Calculated properties

* Ca2Ag3In5 in Cmc21: r2SCAN net magnetization 0.00 μB/atom
* Cu1 Lu1 Sn1 in P63mc: r2SCAN net magnetization 0.00 μB/atom
* Sc4Ge2C in I4/mmm: PBEsol net magnetization 0.00 μB/atom
* ludwigite-type Ni5HfO4(BO3)2: r2SCAN+U net magnetization 0.00 μB/atom
* Ir3 Lu2 Os1 in P63/mmc: r2SCAN net magnetization 0.00 μB/atom
* Bi6 Ga1 La17 O36 in P1: r2SCANh net magnetization 0.00 μB/atom
* Ag1 Cu1 Hg1 S4 Si1 in I-4: r2SCAN+rVV10 net magnetization 0.00 μB/atom
* In1 Y1 Zr2 in Cmcm: r2SCAN net magnetization 0.00 μB/atom